Calculations on the point defect $\mathrm{Vac_{Ge}}^{×}$ in In$_2$GeSe [I$\bar{4}$2d] (Ge-rich) with r2SCAN+rVV10 yield an energy of formation of 2.09 eV.

Calculations on a neutral Se vacancy in PbTeSe3 [Pnma] (Se-rich) with r2SCAN+rVV10 yield an energy of formation of 0.78 eV.

Calculations on the point defect $\mathrm{Vac_{Zn}}^{×}$ in ordered ZnSe$_{0.2}$S$_{0.8}$ [I$\bar{4}$m2] (Zn-rich) with DFT-r2SCAN yield an energy of formation of 4.07 eV.

With DFT-HSE06, we obtain for the point defect $\mathrm{Vac_{Se}}^{×}$ in ordered Cd$_{0.25}$Zn$_{0.75}$Se [P$\bar{4}$3m] (Se-rich) an energy of formation of 3.44 eV.

With DFT-r2SCAN, we obtain for a neutral Mg vacancy in MgBeTe2 [I-42d] (Mg-rich) an energy of formation of 4.01 eV.

With DFT-r2SCAN, we obtain for the point defect $\mathrm{Vac_{N}}^{×}$ in Hf$_2$TiN$_2$ [C2/m] (N-rich) an energy of formation of 4.20 eV.

Calculations on the point defect $\mathrm{Vac_{O}}^{×}$ in wadeite (K$_2$ZrSi$_3$O$_9$) (O-rich) with DFT-HSE06 yield an energy of formation of 5.69 eV.

Calculations on a neutral In vacancy in Cu2In2TeS3 [C2] (In-rich) with DFT-r2SCAN yield an energy of formation of 2.67 eV.

Calculations on the point defect $\mathrm{Vac_{O}}^{×}$ in 6H-perovskite Ba$_3$MgIr$_2$O$_9$ (O-rich) with DFT-r2SCAN yield an energy of formation of 3.14 eV.

Calculations on the point defect $\mathrm{Vac_{O}}^{×}$ in orthorhombic Lu$_2$W$_3$O$_{12}$ (O-rich) with DFT-r2SCAN yield an energy of formation of 5.49 eV.

With r2SCAN+rVV10, we obtain for the point defect $\mathrm{Vac_{Cu}}^{×}$ in Cu$_3$InTe$_4$ [P$\bar{4}$m2] (Cu-rich) an energy of formation of 0.65 eV.

Calculations on the point defect $\mathrm{Vac_{Ca}}^{×}$ in CaNiIrSi$_2$ [I$\bar{4}$m2] (Ca-rich) with DFT-r2SCAN yield an energy of formation of 3.31 eV.

With DFT-r2SCAN, we obtain for the point defect $\mathrm{Vac_{Te}}^{×}$ in ordered Mg$_{0.5}$Cd$_{0.5}$Te$_{0.75}$Se$_{0.25}$ [P$\bar{4}$m2] (Te-rich) an energy of formation of 2.79 eV.

With DFT-r2SCAN, we obtain for the point defect $\mathrm{Vac_{O}}^{×}$ in Fe$_3$Si$_2$O$_8$ [P2$_1$/c] (O-rich) an energy of formation of 4.06 eV.

Calculations on the point defect $\mathrm{Vac_{Nb}}^{×}$ in InNbO$_4$ [C2/m] (Nb-rich) with DFT-r2SCAN yield an energy of formation of 14.37 eV.

Calculations on the point defect $\mathrm{Vac_{S}}^{×}$ in Cu$_2$InBS$_4$ [I$\bar{4}$] (S-rich) with DFT-r2SCAN yield an energy of formation of 2.26 eV.

With DFT-r2SCAN, we obtain for the point defect $\mathrm{Vac_{N}}^{×}$ in Ti$_4$ON [I4$_1$md] (N-rich) an energy of formation of 4.04 eV.

With DFT-r2SCAN, we obtain for the point defect $\mathrm{Vac_{O}}^{×}$ in ferroelectric LiNbO$_3$ (O-rich) an energy of formation of 6.32 eV.

Calculations on the point defect $\mathrm{Vac_{Mg}}^{×}$ in Mg$_3$RhSn [Cmcm] (Mg-rich) with DFT-r2SCAN yield an energy of formation of 0.89 eV.

With DFT-r2SCAN, we obtain for a neutral Bi vacancy in Pd3Bi2Te2 [C2/m] (Bi-rich) an energy of formation of 0.86 eV.

Calculations on a neutral O vacancy in HfSiO4 [I41/amd] (O-rich) with DFT-r2SCAN yield an energy of formation of 6.19 eV.

Calculations on a neutral O vacancy in BaMn2Ru4O11 [P63mc] (O-rich) with DFT-r2SCAN yield an energy of formation of 2.78 eV.

Calculations on the point defect $\mathrm{Vac_{Mn}}^{×}$ in MnRuGe [P$\bar{6}$2m] (Mn-rich) with DFT-r2SCAN yield an energy of formation of 1.72 eV.

Calculations on the point defect $\mathrm{Vac_{La}}^{×}$ in La$_5$AgSe$_8$ [I$\bar{4}$] (La-rich) with r2SCAN+rVV10 yield an energy of formation of 7.35 eV.

Calculations on the point defect $\mathrm{Vac_{Ho}}^{×}$ in HoPtGe [Pnma] (Ho-rich) with DFT-r2SCAN yield an energy of formation of 4.04 eV.

Calculations on the point defect $\mathrm{Vac_{O}}^{×}$ in Li$_2$ZnGeO$_4$ [Pc] (O-rich) with DFT-HSE06 yield an energy of formation of 4.05 eV.

With DFT-r2SCAN, we obtain for the point defect $\mathrm{Vac_{N}}^{×}$ in YHf$_5$N$_6$ [C2/m] (N-rich) an energy of formation of 3.64 eV.

Calculations on a neutral Ni vacancy in Ni2Pt7 [P-31m] (Ni-rich) with DFT-r2SCAN yield an energy of formation of 1.01 eV.

Calculations on the point defect $\mathrm{Vac_{Pb}}^{×}$ in Pb$_3$ZrTi$_2$O$_9$ [Pmm2] (Pb-rich) with DFT-r2SCAN yield an energy of formation of 4.15 eV.

With DFT-r2SCAN, we obtain for the point defect $\mathrm{Vac_{Ga}}^{×}$ in CaPt$_4$Ga$_2$ [P4$_2$/mnm] (Ga-rich) an energy of formation of 2.35 eV.

Calculations on the point defect $\mathrm{Vac_{Te}}^{×}$ in Tm$_2$PbTe [R$\bar{3}$m] (Te-rich) with r2SCAN+rVV10 yield an energy of formation of 4.68 eV.

Calculations on a neutral O vacancy in Ba5V5O14 [P-3m1] (O-rich) with DFT-r2SCAN yield an energy of formation of 5.31 eV.